Calculated properties

1. Mn_4 cluster on uncovered β-Si<sub>3</sub>N<sub>4</sub>(0001), lowest form found, unreacted with the surface: rev-vdW-DF2 (remark: the same calculation in r2SCAN+rVV10 missed its lab check; an atom lies within the surface; its magnetic state differs between methods; the surface is metastable, as it has a lower form; the flat form isn't level) energy to detach one atom as an isolated adatom -0.59 eV
2. transition state in the aqueous oxidation of the Si-H bond of SiH3-H by H2O2 with HF, 3 further explicit waters, etchant at 1 mol/L, its parts already together, one-step oxidation; at this point: Si-O forms, H-O forms, Si-H breaks, O-O breaks and 4 H transfers: ωB97M-V/SMD//B3LYP-D4 Si-H Wiberg bond order (bond to the leaving group) 0.69, intrinsic atomic orbital charge on the central Si 0.74 e, intrinsic atomic orbital charge on the leaving H -0.14 e, Si-O Wiberg bond order (forming bond) 0.40
3. initially bare CoSi2(111), ending in a Si-Co-Si trilayer, after adsorbing 16.4 O per nm², reaction H2O(g) → O(surface) + H2(g), 1.10 nm² cell: RPBE//r2SCAN+rVV10 (remark: not checked against measurements; a rebuilt layer, which a real surface needn't reach; the slab may be too thin) mean reaction energy (from zero up to this coverage) -1.22 eV
4. a-InGaZnO (In:Ga:Zn = 1:3:6), O atom (neighbours Ga at 1.89 Å (which has 4 O), Zn at 1.93 Å (4 O), In at 2.07 Å (6 O)), defect-free, quenched sample 5: HSE06 ΔSCF on r2SCAN geometries (remark: not checked against measurements; a learned potential made the glass) core-level O 1s binding-energy shift (relative to its element's mean in the defect-free film) 0.13 eV
5. bare Ru(0001), band of the C-C stretch of CH bonded to two C and Ru (mixed with the bend of CH bonded to two C and Ru; the 4th highest in wavenumber of 4 such; one mode per cell) at the reacting site after the step C5H5* → C5H4* + H* (earlier: Cp is adsorbed alone), 1.0 nm² cell: rev-vdW-DF2 (remark: such values missed their lab check in r2SCAN+rVV10; the product may have lower forms) harmonic wavenumber 924 cm-1
6. CH<sub>2</sub>CHCH<sub>2</sub> on CO/Ir(211) at a precoverage of 7.3 CO/nm², 1.09 nm² cell: RPBE//rev-vdW-DF2 (remark: the same calculation in rev-vdW-DF2 missed its lab check on clean surfaces; the layer rearranges into a higher form than its reference, and a lower one may exist; the layer has a lower arrangement that the search missed) formation energy (against CH4(g) and H2(g)) 3.25 eV, change in adsorption energy from the clean surface (positive if weaker) 1.38 eV
7. wurtzite GaN, Zn<sub>Ga</sub>-Mg<sub>Ga</sub> associate, charge 0, spin 1, about Cs symmetry, nucleus: Ga with 4 N at 1.93 to 1.95 Å, 3.76 Å from the atom with the most spin, mean of 2 alike: r2SCAN on HSE06 geometries (remark: probably depends on the cell's size) quadrupole coupling eQVzz/h of ⁶⁹Ga -5.60 MHz, net spin on the atom (in its Voronoi cell) -0.002 electrons
8. hydroxylated α-Al2O3(0001), with 15.3 bridging OH per nm², reaction O-H* + Al(iPr)3 → O-Al(iPr)2* + C3H8 (first ligand exchange), 1.37 nm² cell: RPBE//r2SCAN+rVV10 (remark: not checked against measurements) adsorption energy before reaction (negative if bound) 0.57 eV, reaction energy (from the separated reactants to the separated products) -1.58 eV, reaction energy (from the separated reactants to the separated products, at the best site found) -1.61 eV, reaction energy (from the separated reactants to the adsorbed products, before desorption) -1.32 eV, desorption energy of the gaseous product -0.25 eV
9. one Ta atom adsorbed on 6% biaxially tensile-strained free-standing pristine monolayer 1H-WSe<sub>2</sub>, at the transition state for passing through: r2SCAN+rVV10 distance from the sheet's mid-plane 2.77 Å, Bader charge of Ta 0.95 e, shortest Ta-Se distance 2.48 Å, shortest Ta-W distance 2.76 Å, deformation energy of the sheet 0.59 eV
10. the reaction Co(CH3CH(CH3)NCHCNCH(CH3)CH3)* → Co* + CH3CH(CH3)NCHCNCH(CH3)CH3* on Co/Si-terminated CoSi(100) precovered with 12.8 Si per nm², 1.56 nm² cell: optB88-vdW//rev-vdW-DF2 (remark: the same calculation in rev-vdW-DF2 missed its lab check on clean surfaces' barriers; the surface itself rearranges; the path may rise further; only an estimate, as no saddle converged) activation barrier from the adsorbed reactant 1.21 eV
11. C (Fd-3m), Be on C's site next to Be on C's site, charge 0, spin 1, about C3v symmetry, nucleus: Be with 6 C at 1.60 to 2.04 Å and 1 Be at 1.86 Å, part of the defect, 3.12 Å from the atom with the most spin: DD-PBE0 on HSE06 geometries isotropic ⁹Be hyperfine coupling a 0.36 MHz, axial ⁹Be hyperfine coupling b (A∥ = a + 2b) 0.53 MHz, quadrupole coupling eQVzz/h of ⁹Be 2.33 MHz, net spin on the atom (in its Voronoi cell) 0.046 electrons
12. bare Ge(100), with buckled dimers (p(2×2)), band of the skeletal bend at N bonded to two C and Ge (mixed with the skeletal bend at Ge bonded to three Ge and N; one mode per cell) at the reacting site after the step Hf(NEtMe)4 → Hf(NEtMe)3* + NEtMe*, 1.3 nm² cell: DFT (PBEsol) (remark: not checked against measurements; another conformer than in r2SCAN+rVV10; the product may have lower forms) infrared intensity (per cell, field normal to the surface) 0.0 km/mol
13. gaseous SrS, name: strontium monosulfide: binary-encounter-Bethe (BEB) theory on G0W0 levels//ωB97X-D3(BJ) (remark: not checked against measurements) electron-impact ionization rate coefficient (Maxwellian electrons, kT = 2 eV) 6.8e-15 m³/s, electron-impact ionization rate coefficient (Maxwellian electrons, kT = 3 eV) 2.5e-14 m³/s, electron-impact ionization rate coefficient (Maxwellian electrons, kT = 5 eV) 8e-14 m³/s, electron-impact ionization rate coefficient (Maxwellian electrons, kT = 10 eV) 2.2e-13 m³/s
14. Nb4N3 (I4/mmm), Cd migration by the vacancy mechanism, on Nb's site, paired with a vacancy of Nb: PBEsol on r2SCAN geometries (remark: not checked against measurements; activation energies built on it missed their lab check) migration barrier (within the (001) plane) 3.53 eV, upper bound on the migration barrier (in all three dimensions) 4.04 eV, top of the highest hop in which the guest moves (above the lowest guest-vacancy pair) 2.12 eV
15. rutile SnO<sub>2</sub>, N<sub>O</sub> defect, net spin 1 μB at charge +4 and 2 μB at charge +3, in a metastable form at charge +4: DFT (r2SCAN) (remark: it has rearranged away from the named sites; the same atoms are lower as another defect; one charge is never the lowest (negative U); one charge would lose its carrier to a band; this method missed its lab check) transition level above valence band (+4/+3) -0.19 eV, transition level below conduction band (+4/+3) 1.97 eV
16. Ti substituting for Al at the Σ5 (310)[001] symmetric tilt grain boundary in θ-CuAl2, 2.2 solute atoms per nm²: DFT (r2SCAN) (remark: may include another fault beside the boundary) shortest Ti-Al distance 2.71 Å, shortest Ti-Cu distance 2.91 Å, Bader charge of the Ti solute 1.06 e, expansion normal to the boundary, relative to the clean one -0.02 Å
17. layered hexagonal (held flat) Al0.75Sc0.25N with Hf on 2.08% of the cation sites and C on 2.08% of the anion sites, stress-free, one quasi-random Al35Sc12HfCN47 cell: r2SCAN+rVV10 (remark: not checked against measurements) energy relative to the wurtzite phase 103.9 meV per formula unit
18. second transition state in the aqueous cleavage of the B-O bond of B(OH)2-OSi(OH)3 (a cluster model of borosilicate glass) by F⁻, 6 further explicit waters, etchant at 1 mol/L, associative path; at this point: B-O breaks: B3LYP-D4/C-PCM B-O distance (bond to the leaving group) 2.284 Å, magnitude of the imaginary frequency 121 cm-1
19. Al2 As1 Sb1 (P-4m2), H<sub>As</sub> defect, an ordered alloy: r2SCAN+rVV10 with HSE06 band edges (remark: a charge may not be stable) lowest stable charge -1 e
20. monoclinic HfO<sub>2</sub>(001) sandwiched between TiN(111) electrodes, Ti atom (bonded to 4 N at 2.05 to 2.11 Å and 1 O at 2.23 Å; bonded to the added N; in the electrode's outer plane) at interstitial N (1.4 Å outside the electrode's outer plane) in a stack: r2SCAN ΔSCF (remark: atoms' shifts narrowly missed their lab check; one small model of the interface) core-level Ti 2p binding-energy shift (relative to the same atom without the defect) 0.11 eV
21. a-InGaZnO (In:Ga:Zn = 4:1:1), O atom (bonded to 4 In; 2.60 Å from the defect) at an O vacancy (charge +2; the missing O was bonded to 4 In; nearest metals In at 2.2 Å, In at 2.5 Å, In at 2.5 Å, In at 2.6 Å and In at 3.1 Å): DFT (r2SCAN) (remark: such values missed their lab check; a learned potential made the glass) quadrupole coupling C_Q of ¹⁷O -2.39 MHz, field-gradient asymmetry η 0.53
22. α-AlF3(01-12) with one added AlF3 unit, reaction Al(N2H4)* + 3 F* → AlF3(N2H4)(g) at the added Al atom (originally bonded to 5 F), 1.92 nm² cell: ωB97M-V//r2SCAN+rVV10 (remark: not checked against measurements; a state may be metastable) desorption energy of the etch product 3.68 eV
23. (101) surface of α-cristobalite SiO<sub>2</sub> with 4.9 Q³ silanols/nm², band of the antisymmetric C-H stretch of CH3 bonded to Si (6 modes per cell) at the reacting site before the step O-SiMe3* + Al2Me6 → O-Al2Me5* + SiMe4 (earlier: SiMe3(NMe2) binds at O-H and loses NMe2 as HNMe2), 1.6 nm² cell: r2SCAN+rVV10 (remark: such values missed their lab check in r2SCAN+rVV10) harmonic wavenumber of the band's lowest mode 3089 cm-1, harmonic wavenumber of the band's highest mode 3098 cm-1, harmonic wavenumber (as seen by a field normal to the surface) 3097 cm-1, harmonic wavenumber (as seen by a field parallel to the surface) 3091 cm-1
24. In1 N1 (P6<sub>3</sub>mc), wurtzite structure, in tension along [0001], other stresses relaxed: DFT (r2SCAN) (remark: on a k-mesh that may miss the band edges) calculated band gap (at 18.8% tensile strain) 0.00 eV, calculated band gap (at 20% tensile strain) 0.00 eV
25. perovskite BaZrO<sub>3</sub> supercell of 8 formula units with 1 Zr replaced by Sc and another 1 by Nb, lowest arrangement found, stress-free, space group C2/m: HSE06 on r2SCAN+rVV10 geometries (remark: not checked against measurements; its symmetry isn't settled) calculated band gap 4.00 eV
26. vacant O site in amorphous In–Al oxide (In:Al = 2:1), Fermi level at the conduction band minimum, against ½O2: HSE06 (relaxed in HSE06) (remark: a learned potential made the glass; not checked against measurements) standard deviation over sites of the formation energy (charge +2) 0.66 eV
27. Si-Si bond oxidation by H<sub>2</sub>O<sub>2</sub> with F⁻ ions in aqueous solution, SiF<sub>3</sub>-SiH<sub>3</sub> cluster model of silicon, 3 further explicit waters, etchant at 1 mol/L, its parts already together, multistep oxidation: ωB97M-V/SMD//B3LYP-D4 (remark: this method missed its lab check) Gibbs energy of the reactant complex relative to the separated reactants (25 °C) 21.6 kJ/mol, Gibbs energy of the first intermediate relative to the separated reactants (adduct, 25 °C) -31.5 kJ/mol, Gibbs energy of the second intermediate relative to the separated reactants (adduct, 25 °C) 15.5 kJ/mol, Gibbs energy of the third transition state relative to the separated reactants (Si-O forms, Si-Si breaks, O-O breaks and H transfer, 25 °C) 30.9 kJ/mol, Gibbs energy of the product complex relative to the separated reactants (25 °C) -577.4 kJ/mol
28. bulk ZnO (P63mc) in which germanium occupies 6.25% of the zinc positions (impurity density 2.6×10²¹ cm⁻³), periodic array of neutral dopants, at the undoped r2SCAN lattice, site symmetry m, no spin-orbit coupling: TASK on r2SCAN geometries (remark: not checked against measurements) shift of the valence band edge on doping (aligned at the host's cores) -0.077 eV, spectral weight kept by the valence band edge 66 %, share of the valence band edge on Ge 0.6 %
29. uncovered, distorted (100) face of TaN in its cubic phase, W atom (bonded to 5 Cl, and to N and 2 Ta of the surface) of intact adsorbed WCl5, coverage 0.65 per nm²: r2SCAN ΔSCF on r2SCAN+rVV10 geometries (remark: its lab check passed, but had no case like this; the thin slab distorts; the surface is metastable, as it has a lower form; the slab is probably too thin, so it may be 0.4 eV off; its calibration, in a metal, may not carry over; less sure for a transition metal in a compound) core-level W 4f7/2 binding energy (from the Fermi level, calibrated to one measured line) 31.98 eV
30. O vacancy near an interface of the Hf<sub>0.5</sub>Zr<sub>0.5</sub>O<sub>2</sub>/SiO<sub>2</sub>/Si(001) stack, 2.2 Å into the amorphous SiO2 from interface 4, the lower (001) face of Si against SiO2, at a site bonded to 2 Si: HISS (remark: one site in one model; one charge is only metastable; the same calculation in HSE06 missed its lab check) transition level above valence band of Si (+1/0) -0.13 eV
31. amorphous HfO2 with 6.7 OH per nm², surface Hf atom (bonded to 6 O, and to N of the adsorbate; 3.1 Å below the adsorbate-free surface's top heavy atom; one of 2 alike) beside intact adsorbed NH, coverage 0.84 per nm²: r2SCAN ΔSCF on r2SCAN+rVV10 geometries (remark: its lab check passed, but had no case like this; one small patch, and a learned potential made the glass; its calibration, in a metal, may not carry over; a bond of the surface opens; less sure for a transition metal in a compound) core-level Hf 4f7/2 binding energy (from the vacuum level of the adsorbate-free surface, calibrated to one measured line) 20.57 eV
32. Ga substituting for Si near the SiO<sub>2</sub>/Al<sub>0.25</sub>Ga<sub>0.75</sub>N interfaces on both polar faces, 5.8 Å into the amorphous SiO2 from interface 2, the N face, (000-1), of Al0.25Ga0.75N against SiO2, at a site bonded to 4 O: HISS (remark: one site in one model; includes a wider rearrangement of the stack; involves a charge at which the stack's own anions bond to each other; the same calculation in HSE06 missed its lab check) transition level above valence band of Al0.25Ga0.75N (+1/-1) 1.18 eV